Calculated properties

According to r²SCAN on r²SCAN+rVV10 geometries, a C atom (bonded to O and Co, and to Si and Ti of the surface) of intact adsorbed CoCp(CO)2 on pristine C54 TiSi2(001) (coverage 0.64 × 10¹⁴ cm⁻²) (remark: the thin slab distorts; the surface is metastable, as it has a lower form; at best metastable, as a reacted form is lower; a bond of the surface opens) has a Bader charge of C (ground state) of 0.14 e, a Bader charge of C (with the core hole, counting its charge) of -0.48 e and an adsorbate's gain of Bader electrons with the core hole (which overstates the charge transfer) of 1.04.

At the r²SCAN+rVV10//rev-vdW-DF2 level, decomposition of adsorbed CCCC to adsorbed CCC and adsorbed atomic carbon on Al/Rh-terminated RhAl(110) (remark: not checked against measurements) shows a reaction energy (each species adsorbed separately) of 1.48 eV.

According to r²SCAN on r²SCAN+rVV10 geometries, one HF molecule in SiBCN glass (H atomic fraction 8%, model stoichiometry Si28B24N54C8H10) (remark: not checked against measurements; the glass is a bond-switching model; for the intact gas, which may also react with the glass) has a solution energy at the lowest site (from the free gas, negative if bound, median over 5 cells) of -0.63 eV.

At the HSE level, Cu(Si) in Si (remark: less sure for a partly filled d or f shell; this method missed its lab check) shows a transition level above valence band (+1/0) of 0.21 eV, a transition level below conduction band (+1/0) of 0.93 eV, a transition level above valence band (0/-1) of 0.51 eV and a transition level below conduction band (0/-1) of 0.63 eV. Experiment gives Si (Fd-3m) a defect level above the valence band of 0.24 eV (for Cu, donor, deep), a defect level below the conduction band of 0.88 eV (for Cu, 300 K, donor), a defect level above the valence band of 0.49 eV (for Cu, acceptor, 0/- level) and a defect level above the valence band of 0.23 eV (for Cu, acceptor).

According to r²SCAN-D4//ωB97X-D3(BJ), dissociative electron capture by gaseous MoBr2(CO)3 to give MoBr(CO)3⁻ and atomic bromine (remark: not checked against measurements; a ground state's spin is unsure) has a thermochemical threshold energy at 0 K of -0.91 eV.

According to r²SCAN+rVV10, TiO2(110) (rutile, initially clean) + 2.6 HCl(ads) per nm² (cell area 1.15 nm²) (remark: sensitive to the slab's thickness) has a highest occupied level of the slab's upper half (relative to vacuum) of -7.79 eV and a lowest unoccupied level of the slab's upper half (relative to vacuum) of -5.54 eV.

At the DD-PBE0 level, vacant O site in amorphous In–Ga–Zn oxide (In:Ga:Zn = 1:1:2) (sample-averaged, Fermi level at the conduction band minimum (n-type limit), ½O2 reference) (remark: a learned potential made the glass; not checked against measurements) shows a lowest formation energy plus long-range migration barrier (charge +2) of 4.63 eV.

According to RPBE on rescaled r²SCAN geometries, the H-O interstitial pair in Cu (Fm-3m, #225) (108-site supercell, H–O distance 4.40 Å, no shared host neighbors, H coordinated by 6 Cu and O by 6 Cu) (remark: not checked against measurements) has a binding energy (positive if they attract) of 0.008 eV.